Computed values

gaseous Sb(SiMe3)3, name: tris(trimethylsilyl)antimony / binary-encounter-Bethe (BEB) theory on G0W0 levels//ωB97X-D3(BJ) (remark: not checked against measurements) / total ionisation cross section σ_ion for 50 eV electrons 45.5 Å² / total ionisation cross section σ_ion for 70 eV electrons 46.3 Å² / total ionisation cross section σ_ion for 100 eV electrons 43.6 Å² / total ionisation cross section σ_ion for 200 eV electrons 33.0 Å² / total ionisation cross section σ_ion for 500 eV electrons 18.6 Å² / total ionisation cross section σ_ion for 1000 eV electrons 11.1 Å²
gaseous HfF2(OH), name: difluoro(hydroxo)hafnium / binary-encounter-Bethe (BEB) theory on G0W0 levels//ωB97X-D3(BJ) (remark: not checked against measurements) / total ionisation cross section σ_ion for 50 eV electrons 7.67 Å² / total ionisation cross section σ_ion for 70 eV electrons 8.53 Å² / total ionisation cross section σ_ion for 100 eV electrons 8.75 Å² / total ionisation cross section σ_ion for 200 eV electrons 7.58 Å² / total ionisation cross section σ_ion for 500 eV electrons 4.81 Å² / total ionisation cross section σ_ion for 1000 eV electrons 3.01 Å²
gaseous GaMe(O2CH), name: (formato)(methyl)gallium / binary-encounter-Bethe (BEB) theory on G0W0 levels//ωB97X-D3(BJ) (remark: not checked against measurements) / total ionisation cross section σ_ion for 50 eV electrons 10.5 Å² / total ionisation cross section σ_ion for 70 eV electrons 11.4 Å² / total ionisation cross section σ_ion for 100 eV electrons 11.4 Å² / total ionisation cross section σ_ion for 200 eV electrons 9.55 Å² / total ionisation cross section σ_ion for 500 eV electrons 6.01 Å² / total ionisation cross section σ_ion for 1000 eV electrons 3.79 Å²
gaseous Mo(CO)5(PH3), name: pentacarbonyl(phosphine)molybdenum / binary-encounter-Bethe (BEB) theory on G0W0 levels//ωB97X-D3(BJ) (remark: not checked against measurements) / total ionisation cross section σ_ion for 50 eV electrons 24.1 Å² / total ionisation cross section σ_ion for 70 eV electrons 26.0 Å² / total ionisation cross section σ_ion for 100 eV electrons 25.8 Å² / total ionisation cross section σ_ion for 200 eV electrons 21.2 Å² / total ionisation cross section σ_ion for 500 eV electrons 12.8 Å² / total ionisation cross section σ_ion for 1000 eV electrons 7.86 Å²
gaseous TaF(OH), name: fluoro(hydroxo)tantalum / binary-encounter-Bethe (BEB) theory on G0W0 levels//ωB97X-D3(BJ) (remark: not checked against measurements; a ground state's spin is unsure) / total ionisation cross section σ_ion for 50 eV electrons 8.57 Å² / total ionisation cross section σ_ion for 70 eV electrons 9.05 Å² / total ionisation cross section σ_ion for 100 eV electrons 8.91 Å² / total ionisation cross section σ_ion for 200 eV electrons 7.32 Å² / total ionisation cross section σ_ion for 500 eV electrons 4.47 Å² / total ionisation cross section σ_ion for 1000 eV electrons 2.75 Å²
gaseous Mo(cod)(CO), name: carbonyl(1,5-cyclooctadiene)molybdenum / binary-encounter-Bethe (BEB) theory on G0W0 levels//ωB97X-D3(BJ) (remark: not checked against measurements) / total ionisation cross section σ_ion for 50 eV electrons 32.0 Å² / total ionisation cross section σ_ion for 70 eV electrons 33.2 Å² / total ionisation cross section σ_ion for 100 eV electrons 32.0 Å² / total ionisation cross section σ_ion for 200 eV electrons 25.1 Å² / total ionisation cross section σ_ion for 500 eV electrons 14.6 Å² / total ionisation cross section σ_ion for 1000 eV electrons 8.83 Å²
gaseous Y(NH2)(NMe2)2, name: amidobis(dimethylamido)yttrium / binary-encounter-Bethe (BEB) theory on Hartree-Fock orbitals with an ωB97M-V threshold (remark: not checked against measurements) / total ionisation cross section σ_ion for 50 eV electrons 21.7 Å² / total ionisation cross section σ_ion for 70 eV electrons 23.0 Å² / total ionisation cross section σ_ion for 100 eV electrons 22.4 Å² / total ionisation cross section σ_ion for 200 eV electrons 17.9 Å² / total ionisation cross section σ_ion for 500 eV electrons 10.5 Å² / total ionisation cross section σ_ion for 1000 eV electrons 6.36 Å²
gaseous SnH2(PMe3), name: dihydrido(trimethylphosphine)tin / binary-encounter-Bethe (BEB) theory on G0W0 levels//ωB97X-D3(BJ) (remark: not checked against measurements) / total ionisation cross section σ_ion for 50 eV electrons 19.3 Å² / total ionisation cross section σ_ion for 70 eV electrons 19.3 Å² / total ionisation cross section σ_ion for 100 eV electrons 17.9 Å² / total ionisation cross section σ_ion for 200 eV electrons 13.4 Å² / total ionisation cross section σ_ion for 500 eV electrons 7.47 Å² / total ionisation cross section σ_ion for 1000 eV electrons 4.44 Å²
gaseous ReBr, name: rhenium monobromide / binary-encounter-Bethe (BEB) theory on G0W0 levels//ωB97X-D3(BJ) (remark: not checked against measurements; a ground state's spin is unsure) / total ionisation cross section σ_ion for 50 eV electrons 10.7 Å² / total ionisation cross section σ_ion for 70 eV electrons 10.7 Å² / total ionisation cross section σ_ion for 100 eV electrons 10.0 Å² / total ionisation cross section σ_ion for 200 eV electrons 7.61 Å² / total ionisation cross section σ_ion for 500 eV electrons 4.33 Å² / total ionisation cross section σ_ion for 1000 eV electrons 2.59 Å²
gaseous InMe(SH), name: methyl(sulfanyl)indium / binary-encounter-Bethe (BEB) theory on G0W0 levels//ωB97X-D3(BJ) (remark: not checked against measurements) / total ionisation cross section σ_ion for 50 eV electrons 12.2 Å² / total ionisation cross section σ_ion for 70 eV electrons 12.5 Å² / total ionisation cross section σ_ion for 100 eV electrons 11.9 Å² / total ionisation cross section σ_ion for 200 eV electrons 9.27 Å² / total ionisation cross section σ_ion for 500 eV electrons 5.46 Å² / total ionisation cross section σ_ion for 1000 eV electrons 3.33 Å²
gaseous Mo(vtms)(CO)4, name: tetracarbonyl(vinyltrimethylsilane)molybdenum / binary-encounter-Bethe (BEB) theory on G0W0 levels//ωB97X-D3(BJ) (remark: not checked against measurements; a structure keeps a stray imaginary mode) / total ionisation cross section σ_ion for 50 eV electrons 34.3 Å² / total ionisation cross section σ_ion for 70 eV electrons 36.6 Å² / total ionisation cross section σ_ion for 100 eV electrons 35.9 Å² / total ionisation cross section σ_ion for 200 eV electrons 28.9 Å² / total ionisation cross section σ_ion for 500 eV electrons 17.2 Å² / total ionisation cross section σ_ion for 1000 eV electrons 10.5 Å²
gaseous LaO, name: lanthanum monoxide / binary-encounter-Bethe (BEB) theory on G0W0 levels//ωB97X-D3(BJ) (remark: not checked against measurements) / total ionisation cross section σ_ion for 50 eV electrons 9.01 Å² / total ionisation cross section σ_ion for 70 eV electrons 8.98 Å² / total ionisation cross section σ_ion for 100 eV electrons 8.42 Å² / total ionisation cross section σ_ion for 200 eV electrons 6.45 Å² / total ionisation cross section σ_ion for 500 eV electrons 3.72 Å² / total ionisation cross section σ_ion for 1000 eV electrons 2.24 Å²
gaseous IrMe(CO), name: carbonyl(methyl)iridium / binary-encounter-Bethe (BEB) theory on G0W0 levels//ωB97X-D3(BJ) (remark: not checked against measurements) / total ionisation cross section σ_ion for 50 eV electrons 13.8 Å² / total ionisation cross section σ_ion for 70 eV electrons 14.4 Å² / total ionisation cross section σ_ion for 100 eV electrons 14.0 Å² / total ionisation cross section σ_ion for 200 eV electrons 11.2 Å² / total ionisation cross section σ_ion for 500 eV electrons 6.64 Å² / total ionisation cross section σ_ion for 1000 eV electrons 4.05 Å²
gaseous Te(SiMe3)2, name: bis(trimethylsilyl)tellurium / binary-encounter-Bethe (BEB) theory on G0W0 levels//ωB97X-D3(BJ) (remark: not checked against measurements) / total ionisation cross section σ_ion for 50 eV electrons 32.3 Å² / total ionisation cross section σ_ion for 70 eV electrons 32.8 Å² / total ionisation cross section σ_ion for 100 eV electrons 30.8 Å² / total ionisation cross section σ_ion for 200 eV electrons 23.2 Å² / total ionisation cross section σ_ion for 500 eV electrons 13.1 Å² / total ionisation cross section σ_ion for 1000 eV electrons 7.79 Å²
gaseous TaCl(OMe), name: chloro(methoxo)tantalum / binary-encounter-Bethe (BEB) theory on G0W0 levels//ωB97X-D3(BJ) (remark: not checked against measurements; a ground state's spin is unsure; spin-contaminated) / total ionisation cross section σ_ion for 50 eV electrons 13.7 Å² / total ionisation cross section σ_ion for 70 eV electrons 14.1 Å² / total ionisation cross section σ_ion for 100 eV electrons 13.5 Å² / total ionisation cross section σ_ion for 200 eV electrons 10.6 Å² / total ionisation cross section σ_ion for 500 eV electrons 6.16 Å² / total ionisation cross section σ_ion for 1000 eV electrons 3.72 Å²
gaseous Co(NMe2), name: (dimethylamido)cobalt / binary-encounter-Bethe (BEB) theory on G0W0 levels//ωB97X-D3(BJ) (remark: not checked against measurements; a ground state's spin is unsure; spin-contaminated) / total ionisation cross section σ_ion for 50 eV electrons 13.0 Å² / total ionisation cross section σ_ion for 70 eV electrons 13.8 Å² / total ionisation cross section σ_ion for 100 eV electrons 13.7 Å² / total ionisation cross section σ_ion for 200 eV electrons 11.4 Å² / total ionisation cross section σ_ion for 500 eV electrons 7.14 Å² / total ionisation cross section σ_ion for 1000 eV electrons 4.47 Å²
gaseous MoCp2F2, name: bis(cyclopentadienyl)difluoromolybdenum / binary-encounter-Bethe (BEB) theory on G0W0 levels//ωB97X-D3(BJ) (remark: not checked against measurements) / total ionisation cross section σ_ion for 50 eV electrons 29.6 Å² / total ionisation cross section σ_ion for 70 eV electrons 31.7 Å² / total ionisation cross section σ_ion for 100 eV electrons 31.3 Å² / total ionisation cross section σ_ion for 200 eV electrons 25.4 Å² / total ionisation cross section σ_ion for 500 eV electrons 15.2 Å² / total ionisation cross section σ_ion for 1000 eV electrons 9.31 Å²
gaseous Si(NH3), name: amminesilicon / binary-encounter-Bethe (BEB) theory on G0W0 levels//ωB97X-D3(BJ) (remark: not checked against measurements) / total ionisation cross section σ_ion for 50 eV electrons 8.67 Å² / total ionisation cross section σ_ion for 70 eV electrons 8.37 Å² / total ionisation cross section σ_ion for 100 eV electrons 7.58 Å² / total ionisation cross section σ_ion for 200 eV electrons 5.49 Å² / total ionisation cross section σ_ion for 500 eV electrons 3.03 Å² / total ionisation cross section σ_ion for 1000 eV electrons 1.79 Å²
gaseous Nb(NtBu)(NEt2)2, name: (tert-butylimido)bis(diethylamido)niobium / binary-encounter-Bethe (BEB) theory on G0W0 levels//ωB97X-D3(BJ) (remark: not checked against measurements) / total ionisation cross section σ_ion for 50 eV electrons 47.8 Å² / total ionisation cross section σ_ion for 70 eV electrons 50.1 Å² / total ionisation cross section σ_ion for 100 eV electrons 48.4 Å² / total ionisation cross section σ_ion for 200 eV electrons 38.0 Å² / total ionisation cross section σ_ion for 500 eV electrons 22.1 Å² / total ionisation cross section σ_ion for 1000 eV electrons 13.3 Å²